Simulation summary

compound  symmetry  theory  result
orthorhombic Rb$_2$YF$_5$  Pnma, no. 62  r2SCAN  density 4.14 g/cm³; energy above competing phases -22 meV/atom; cohesive energy 4.98 eV/atom
rhombohedral NaGe$_2$As$_2$  R$\bar{3}$m, no. 166  r²SCAN+rVV10  volume 21.7 Å³ per atom
TiNb3O6  R-3  r2SCAN  volume 13.1 Å³ per atom
cubic Co$_3$Ge$_3$Si$_4$  Im$\bar{3}$m, no. 229  r2SCAN  net moment 0.00 μB per atom